Task: estimate the HSE result for C on In's site in bixbyite In2O3 in Ia-3 (C2-symmetric In site, charge +1, C relaxed off the site, like an interstitial beside a vacancy) (remark: rough, as an atom is too loosely held to be harmonic).
Answer: on-site force constant of C (softest direction) 25.8 eV/Å², on-site force constant of C (intermediate direction) 61.9 eV/Å² and on-site force constant of C (stiffest direction) 74.2 eV/Å²

Task: estimate the LAK on r2SCAN geometries result for an O atom (neighbours Zn at 2.03 Å (which has 4 O), In at 2.16 Å (5 O), In at 2.21 Å (5 O), In at 2.47 Å (6 O); 2.4 Å from the defect) at interstitial H (charge -1; as H on metal; nearest metals In at 1.8 Å, In at 1.9 Å, Zn at 2.9 Å, In at 3.0 Å and Zn at 3.4 Å) in amorphous ternary oxide containing indium and zinc in a mole ratio of 2 to 1 (remark: such values missed their lab check; a learned potential made the glass; usually not the lowest form at this charge; the sign means little, as η is near 1).
Answer: quadrupole coupling C_Q of ¹⁷O 2.64 MHz and field-gradient asymmetry η 0.85

Task: estimate the HSE06 on r2SCAN geometries result for an In atom (bonded to 6 O at 2.11 to 2.24 Å) in amorphous In-Ga-Zn-O (In:Ga:Zn = 2:2:1) (defect-free, quenched sample 2) (remark: such values missed their lab check, which had only other elements; a learned potential made the glass).
Answer: quadrupole coupling C_Q of ¹¹⁵In 143 MHz

Task: estimate the dielectric-dependent r2SCAN hybrid on r2SCAN geometries result for the 90° basal-plane Shockley partial in SiC in P6_3mc (4H polytype, Burgers vector 1/3⟨1-100⟩, line along ⟨11-20⟩, glide plane (0001), core structure: glide set, with the single-period reconstruction, dipole array with cores 19 Å apart) (remark: the same calculation in HSE06 missed its lab check).
Answer: highest filled level above the bulk valence band (over both cores, with a bulk gap of 3.51 eV) 0.52 eV and lowest empty level above the bulk valence band (over both cores, with a bulk gap of 3.51 eV) 2.94 eV

Task: estimate the r2SCAN+rVV10 result for a single Xe atom on a pristine freestanding hexagonal SiO2 bilayer (remark: r2SCAN+rVV10 missed its lab check on the few such cases measured).
Answer: energy relative to the free gas (at the transition state for passing through) 3.13 eV, adsorption energy (in its physisorption well, negative if bound) -0.156 eV, energy relative to the free gas (in its well within the opening) 0.87 eV, barrier to pass through the sheet from its physisorption well 3.29 eV and barrier from its well within the opening to the highest point of its way through 2.26 eV

Task: estimate the r2SCAN + SOC result for Na2CdPb in F-43m (r2SCAN structure).
Answer: ballistic conductance per area (across the (001) plane) 0.104 ×10¹⁵ S/m², ballistic conductance per area (across the (110) plane) 0.105 ×10¹⁵ S/m² and ballistic conductance per area (across the (111) plane) 0.107 ×10¹⁵ S/m²

Task: estimate the RPBE result for Mn substituting for Si at the coincidence interface of C54 TiSi2(001) with Si-terminated 3C-SiC(111) (one solute atom per 0.59 nm², matched at 3:7 surface cells, rotated by 10.7°, SiC strained by 1.6% and 1%, with a the shortest axis and c the longest) (remark: the same calculation in r2SCAN missed its lab check; an idealized interface, with no sites tried inside the SiC; includes a transfer of charge that parted faces wouldn't have).
Answer: Rice-Wang change in the work of separation per solute atom (negative if embrittling) (solute on the SiC fracture surface) 1.42 eV

Q: What does r2SCAN+rVV10 give for the reaction SiMe3Cl → SiC3H9* + Cl* (SiMe3Cl = chlorotrimethylsilane) on a-Al2O3 (7.2 OH/nm²) (1.11 nm² cell) (remark: one patch of a glass that a learned potential made; the slab has a lower form)?
A: The length of the new Si-O bond in the product is 1.71 Å.

Task: estimate the r²SCAN result for the hcp Zr (32-53) twin boundary (remark: this method missed its lab check; a lower structure may exist; may depend on the cell's size).
Answer: grain boundary energy 0.631 J/m² and excess volume per area 0.00 Å

Q: What does ωB97M-V//r2SCAN+rVV10 give for H2O2 on an unsupported h-BN monolayer (coverage 0.74 per nm², intact) (remark: not checked against measurements)?
A: The adsorption energy (negative if bound) is -0.22 eV.

Task: estimate the PBE0-D3(BJ)//ωB97X-D3(BJ) result for the Ni(PH3)⁻ + CO⁺ ion-pair channel of gas-phase Ni(CO)(PH3) under electron impact (remark: not checked against measurements; the double hybrid and the other functionals disagree).
Answer: thermochemical threshold energy at 0 K 15.68 eV

Task: estimate the r2SCAN+rVV10 result for the reaction HfCl4 → HfCl3* + Cl* at a full inhibitor layer of butanethiol (bound by BuSH → C4H9S* + ½ H2; 5.7 per nm²), less one molecule per cell, on bare Ru(0001) surface (1.57 nm² cell) (remark: not checked against measurements).
Answer: reaction energy (from the separated reactants to the adsorbed products) -1.09 eV

Task: estimate the GGA-PBEsol result for the Σ3 (11 11 -1)/(115)[1-10] asymmetric tilt grain boundary in fcc Ir (remark: not checked against measurements).
Answer: work of separation 5.76 J/m²

Q: What does G0W0 from r2SCAN + r2SCAN+rVV10 relaxation energies give for P incorporated on the Cd sublattice in hexagonal CdS (remark: an unsure finite-size correction; not converged with the cell's size; not checked against measurements)?
A: The transition level above valence band (+3/+1) is 1.02 eV.

Q: What does r2SCAN-D4//ωB97X-D3(BJ) give for gaseous Ga(SMe)3 (name: tris(methanethiolato)gallium) (remark: not checked against measurements)?
A: The vertical ionization energy is 8.31 eV, the adiabatic ionization energy is 8.35 eV, the adiabatic electron affinity is 0.89 eV and the anion vertical detachment energy is 2.06 eV.

Q: What does r2SCAN with half a core hole give for an O atom (neighbours Zn at 1.89 Å (which has 4 O), Ga at 1.97 Å (4 O), In at 2.37 Å (6 O), In at 2.37 Å (6 O); 1.89 Å from the defect) at an O vacancy (charge 0; the missing O was bonded to 1 In and 2 Ga; nearest metals Ga at 1.6 Å, Ga at 1.8 Å, In at 2.3 Å, Zn at 2.9 Å and Zn at 3.0 Å) in amorphous-phase InGaZnO4 (remark: such values missed their lab check; a learned potential made the glass)?
A: The shift of the onset of the O K-edge absorption (relative to the same atom without the defect) is -0.54 eV and the shift of the centroid of the O K-edge absorption (relative to the same atom without the defect) is -0.40 eV.